Ni6InSb (Fm-3m) was studied in DFT-r2SCAN (remark: the magnetic order is undecided), where its lowest energy among non-FM spin configurations, referenced to FM equals 0.0 meV per magnetic atom.
Within DFT-r2SCAN, Nb6VS8 (P2/m) is found to have a lowest energy among non-FM spin configurations, referenced to FM of -175 meV per magnetic atom.
Within DFT-r2SCAN, ZrCo2SiC (Cmcm) is found to have a lowest energy among non-FM spin configurations, referenced to FM of -24 meV per magnetic atom.
Within DFT-r2SCAN, TcMn3Sb2 (P-4m2) is found to have a lowest energy among non-FM spin configurations, referenced to FM of -55 meV per magnetic atom.
Within DFT-r2SCAN, VFeAs2 (Pmn21) is found to have a lowest energy among non-FM spin configurations, referenced to FM of 20 meV per magnetic atom.